1. Cs₃RbPb₂Ge₂ (cesium rubidium lead germanide) (C2): r²SCAN bulk modulus 10 GPa
2. intermetallic Sr₆MgNiAg₄ (Amm2): r²SCAN photon-energy span of the optically clear window above the lowest-lying plasmon mode 0.00 eV, bandwidth of hyperbolic dispersion 0.00 eV, chroma 3, CIE 1976 lightness (L*) 82, a* 3, b* value 0.0
3. Sm₃ThP₄ (samarium thorium phosphide) (Cmmm): r²SCAN (remark: 4f moments left out) magnetic moment 0.00 Bohr magnetons per atom
4. ordered In₀.₂Ga₀.₈S (Pnnm): r²SCAN+rVV10 bulk modulus 30 GPa
5. CaLa₃Si₈ (calcium lanthanum silicide) (P6/mmm): GGA-PBEsol D_calc 4.56 g/cm3, decomposition energy (negative if stable) 38 meV/atom, D(E_F) 0.70 per eV per atom
6. LiV2O4 (Fd-3m): r²SCAN calculated E_gap 0.00 eV
7. Pd₆ThO₈ (palladium thorium oxide) (Fm-3m), gap: HSE06, wavelength: 248, period: 100, width: 30, height: 150: Meep, on r²SCAN with the gap of HSE06 WGP extinction ratio at 248 nm 19.7 dB, 248 nm transmittance as a wire-grid polarizer 44 %
8. SrSnSe2 (P4/mmm): r²SCAN magnetic moment 0.00 Bohr magnetons per atom
9. AlGaMgSiN₄ (I-4): HSE calculated direct gap E_g^dir 4.66 eV, calculated band gap in the presence of spin-orbit coupling 4.50 eV
10. TlSbTe₂ (R-3m): r²SCAN G-modulus 20 GPa, Young modulus 50 GPa
11. NbWO4 (Cmmm): optB86b-vdW V/N 11.5 Å3/atom
12. CoSc₆N₄ (cobalt scandium nitride) (I4/mmm): r²SCAN E_f -1.66 eV/atom
13. Sn₂Zn₃P₄Te(001) slab (I-4m2): r²SCAN+rVV10 (remark: may be polar) specific surface energy 1.57 J/m²
14. Ca₅Na₂Si₄S₈(0001) slab (P-3m1): r²SCAN+rVV10 specific surface energy 0.27 J/m²
15. Zn2Al2SnAs4Se (I-4m2), temperature: 300: Boltzmann equation in PET-MAD, on a structure that the potential relaxed and DFT didn't average lattice thermal conductivity at 300 K from the Boltzmann transport equation with a machine-learned potential 15.33 W/(m·K), BTE-calculated κ_latt in the direction of easiest heat flow at 300 K (ML interatomic potential) 17.79 W/(m·K), lowest principal lattice thermal conductivity (LTC) at 300 K from a phonon BTE calculation with a machine learning potential (MLP) 10.42 W/(m·K), max-to-min anisotropy ratio of the phonon thermal conductivity at 300 K from BTE calculations with a machine-learned force field 1.71, isotopically pure mean κ_L at 300 K (MLIP, BTE) 15.97 W/(m·K), mean relative phonon linewidth at 300 K (BTE, machine-learning potential) 0.69 %
16. Bi₂Te₃ (bismuth telluride) (R-3m): HSE06+D3 calculated E_gap 0.63 eV [expt.: band gap = 0.15 eV (300 K)]
17. Be₂Al₂O₅ (beryllium aluminum oxide) (C222₁): r²SCAN V/N 8.0 Å3/atom
18. LiZrSe₂ (lithium zirconium selenide) (I4₁/amd), wavelength: 555, thickness: 200: PBEsol, from the optical spectrum intraband plasma energy ħω_p 3.90 eV
19. intermetallic TiW₃ (R-3m): r²SCAN (remark: the magnetic order is undecided) max. atomic moment 0.26 μ_B, magnetic polarization J 0.00 T, magnitude of the spin polarisation P at the Fermi energy 0.00 %, FM stabilisation energy against the most favourable competing order -1 meV per magnetic atom
20. FeTiO₃ (iron titanium oxide) (Pna2₁): r²SCAN+U magnetic moment 0.00 Bohr magnetons per atom
21. Nb₂Ti₂Zn₂CaO₁₂ (R-3): HSE magnetic moment 0.00 Bohr magnetons per atom
22. LiAg2SbSeS3 (Pc): at 0 K, r²SCAN largest clamped electro-optic coefficient 7.72 pm/V, maximum n³r (clamped) 137.2 pm/V, maximum clamped electro-optic figure of merit n³r/ε (ε along the field) 14.66 pm/V
23. cubic GaN, temperature: 300: Boltzmann equation in the hybrid HSE06 directionally averaged HSE06 κ_L at 300 K 226.3 W/(m·K), lattice contribution to the thermal conductivity at 300 K, minimized over direction (Boltzmann equation, HSE06 hybrid functional) 226.32 W/(m·K), ratio of maximum to minimum directional lattice thermal conductivity at 300 K from the Boltzmann transport equation with HSE06 1.00, average phonon linewidth-to-frequency ratio at 300 K from the Boltzmann transport equation with HSE06 0.16 %, fractional contribution of the wave-like channel to κ_ph at T = 300 K (BTE, HSE06 force constants) 0.59 % [expt.: GaN (P63mc): thermal conductivity = 220 W/(m K) (n-type)]
24. KOsO₃ (potassium osmium oxide) (R-3): r²SCAN+rVV10 magnetic moment 0.00 Bohr magnetons per atom